Calculated properties

formula & space group & system & functional & remark & result \\
\hline
V4SiC2 & Cmcm, no. 63 & - & r²SCAN & - & imaginary part of the interband dielectric function averaged over 800–2500 nm 45.3; mean absorption cross section per unit volume of a small sphere in water at wavelengths from 700 to 1350 nm 4.2 μm² per μm³; mean absorption cross section per unit volume of a small sphere in water at wavelengths from 400 to 700 nm 13.9 μm² per μm³ \\
chalcopyrite cadmium silicon arsenide & - & - & G₀W₀@r2SCAN (with r2SCAN's spin-orbit coupling added) & - & computed G0W0+SOC direct band gap 1.45 eV; computed difference between the direct and fundamental band gaps (G0W0+SOC) 0.00 eV \\
Y3ScO6 & Ia-3 & - & r²SCAN & - & volume 14 Å³ per atom \\
low-temperature lithium arsenate & - & - & r²SCAN & - & lattice thermal conductivity along the most conductive direction at 300 K (BTE, r2SCAN) 19.02 W m-1 K-1 \\
Ag2MgGeTe4 & I-42m & - & r²SCAN & - & lattice thermal conductivity along the most conductive direction at 300 K (BTE, r2SCAN) 1.23 W m-1 K-1 \\
MnCuPO4 & Cmcm, no. 63 & - & r2SCAN+U & - & site magnetic moment (max.) 4.27 μ_B; net magnetization 0.00 T; energy change from FM to the most stable non-FM ordering -12 meV per magnetic atom \\
sulvanite Cu3NbSe4 & P-43m & (311) surface & r2SCAN+rVV10 & may be polar & surface energy σ 0.8 J m-2 \\
ordered CuGa0.5Al0.5Te2 & I-4, no. 82 & - & AMSET without the carriers' screening of phonons (r2SCAN's bands fitted to HSE06's, with spin-orbit coupling) & - & relative contribution of polar optical phonons to hole scattering in the pure crystal at 600 K 91 %; AMSET peak σS² along the most favorable axis divided by σS² along the least favorable axis at equal p-type doping and 600 K 1.0; peak thermoelectric power factor (PF) for holes along the most favorable axis calculated with AMSET at 600 K 28.0 μW/(cm K²); p-type conductivity at p = 10¹⁹ cm⁻³ and 600 K (AMSET) 100 S/cm; μ_p from AMSET at 600 K and 10¹⁹ holes/cm³ 62 cm² V⁻¹ s⁻¹ \\
Mg3SeS2 & Cc, no. 9 & - & a calculation of effective masses (r2SCAN on HSE06's structure, without spin-orbit coupling) & - & energy of the lowest opposite-spin conduction state above the conduction band minimum 0.00 eV; energy separation to the next conduction band at the CBM 1.64 eV; smallest separation ΔE_min to the next band for near-edge hole states 0.01 eV; hole effective mass in the lightest direction 0.82 m₀; highest hole effective mass in any crystal direction 5.90 m₀; abs(E_v↑ − E_v↓) 0.00 eV \\
ordered Cd0.25Zn0.75S & Pmn21, no. 31 & - & HSE & - & volume 21 Å³ per atom \\
Bi2Sr4O & I4mm, no. 107 & - & r2SCAN+rVV10 & - & ΔE_f -1.7 eV atom⁻¹ \\
RuZr6O & P-1, no. 2 & - & r2SCAN, from the optical spectrum & - & ω_p,intra 2.46 eV \\